DFT results

With DFT-r2SCAN, we obtain for SrMgInAl₂ (space group Imm2) a lattice constant a of 4.507 Å, a lattice constant b of 4.565 Å and a lattice constant c of 12.08 Å.